Sr4Ta2O9 in P-3c1 by r²SCAN -> vib. free energy (50 K) 58 meV atom⁻¹, vib. free energy (100 K) 55 meV atom⁻¹, vib. free energy (200 K) 43 meV atom⁻¹, vib. free energy (298 K) 23 meV atom⁻¹, vib. free energy (600 K) -77 meV atom⁻¹, vib. free energy (1000 K) -266 meV atom⁻¹
Mn3Ni2 in P4/mmm by r²SCAN -> vib. free energy (50 K) 36 meV atom⁻¹, vib. free energy (100 K) 34 meV atom⁻¹, vib. free energy (200 K) 20 meV atom⁻¹, vib. free energy (298 K) -5 meV atom⁻¹, vib. free energy (600 K) -122 meV atom⁻¹, vib. free energy (1000 K) -338 meV atom⁻¹
GeS2 in I-42d by r²SCAN -> vib. free energy (50 K) 43 meV atom⁻¹, vib. free energy (100 K) 40 meV atom⁻¹, vib. free energy (200 K) 24 meV atom⁻¹, vib. free energy (298 K) -1 meV atom⁻¹, vib. free energy (600 K) -118 meV atom⁻¹, vib. free energy (1000 K) -332 meV atom⁻¹
Ba1 Cd1 F1 P1 in P4/nmm by r²SCAN -> vib. free energy (50 K) 29 meV atom⁻¹, vib. free energy (100 K) 24 meV atom⁻¹, vib. free energy (200 K) 3 meV atom⁻¹, vib. free energy (298 K) -30 meV atom⁻¹, vib. free energy (600 K) -171 meV atom⁻¹, vib. free energy (1000 K) -419 meV atom⁻¹
KPtIO6 in P312 by r²SCAN -> vib. free energy (50 K) 70 meV atom⁻¹, vib. free energy (100 K) 68 meV atom⁻¹, vib. free energy (200 K) 59 meV atom⁻¹, vib. free energy (298 K) 42 meV atom⁻¹, vib. free energy (600 K) -44 meV atom⁻¹, vib. free energy (1000 K) -212 meV atom⁻¹
Bi1 F6 Y1 in Fm$\bar{3}$m by r²SCAN -> vib. free energy (50 K) 35 meV atom⁻¹, vib. free energy (100 K) 29 meV atom⁻¹, vib. free energy (200 K) 7 meV atom⁻¹, vib. free energy (298 K) -25 meV atom⁻¹, vib. free energy (600 K) -166 meV atom⁻¹, vib. free energy (1000 K) -410 meV atom⁻¹
Cu3Au-type Pt$_{3}$In by r²SCAN -> vib. free energy (50 K) 20 meV atom⁻¹, vib. free energy (100 K) 14 meV atom⁻¹, vib. free energy (200 K) -13 meV atom⁻¹, vib. free energy (298 K) -51 meV atom⁻¹, vib. free energy (600 K) -213 meV atom⁻¹, vib. free energy (1000 K) -487 meV atom⁻¹
Cs3 Mn1 O3 in P$\bar{1}$ by r2SCAN+U -> vib. free energy (50 K) 36 meV atom⁻¹, vib. free energy (100 K) 30 meV atom⁻¹, vib. free energy (200 K) 8 meV atom⁻¹, vib. free energy (298 K) -25 meV atom⁻¹, vib. free energy (600 K) -167 meV atom⁻¹, vib. free energy (1000 K) -413 meV atom⁻¹
Al4 Cd1 P4 Se1 in R3m by r²SCAN -> vib. free energy (50 K) 49 meV atom⁻¹, vib. free energy (100 K) 47 meV atom⁻¹, vib. free energy (200 K) 34 meV atom⁻¹, vib. free energy (298 K) 12 meV atom⁻¹, vib. free energy (600 K) -93 meV atom⁻¹, vib. free energy (1000 K) -291 meV atom⁻¹
Ba1 Li1 P1 in P6$_{3}$/mmc by r2SCAN+rVV10 -> vib. free energy (50 K) 36 meV atom⁻¹, vib. free energy (100 K) 32 meV atom⁻¹, vib. free energy (200 K) 13 meV atom⁻¹, vib. free energy (298 K) -15 meV atom⁻¹, vib. free energy (600 K) -145 meV atom⁻¹, vib. free energy (1000 K) -375 meV atom⁻¹
BaAgScTe3 in Cmcm by r2SCAN+rVV10 -> vib. free energy (50 K) 17 meV atom⁻¹, vib. free energy (100 K) 10 meV atom⁻¹, vib. free energy (200 K) -20 meV atom⁻¹, vib. free energy (298 K) -62 meV atom⁻¹, vib. free energy (600 K) -235 meV atom⁻¹, vib. free energy (1000 K) -524 meV atom⁻¹
Cu2 O1 Ti4 in Fd$\bar{3}$m by r²SCAN -> vib. free energy (50 K) 46 meV atom⁻¹, vib. free energy (100 K) 44 meV atom⁻¹, vib. free energy (200 K) 32 meV atom⁻¹, vib. free energy (298 K) 11 meV atom⁻¹, vib. free energy (600 K) -93 meV atom⁻¹, vib. free energy (1000 K) -291 meV atom⁻¹